{"formula": "Ti on In's site with added H near the interface of amorphous Al2O3 on bixbyite In2O3(001)", "case": "3.7 Å into the bixbyite In2O3 from interface 1", "xc": "HSE06", "remark": "one site in one model; not checked against measurements", "energy change on passivation, with atoms drawn from or returned to molecular H2 and the Fermi energy at the bandgap center of bixbyite-phase In2O3 (negative if energy is released) [eV]": -1.09}
{"formula": "Si dangling bond (backed by two O and one Si) with added H near the interface of SiO2 on Si(001) (model 2)", "case": "0.9 Å into the amorphous SiO2 from interface 1", "xc": "r2SCAN", "remark": "one site in one model; the defect moves or rebonds away from this site; a lower structure may be missing; the same calculation in HSE06 missed its lab check", "passivation reaction energy ΔEr (products minus reactants, H2 molecules as the atom reservoir, EF at mid-gap of Si) [eV]": -0.27}